First-principles data

We ran DFT (r2SCAN) on Zn<sub>2</sub>SeS (P-4m2) (at 300 kelvin) and found that its lattice contribution to the thermal conductivity parallel to a is 20 W m⁻¹ K⁻¹, its phonon thermal conductivity along b is 20 W m⁻¹ K⁻¹ and its lattice thermal conductivity along the c axis is 18 W m⁻¹ K⁻¹.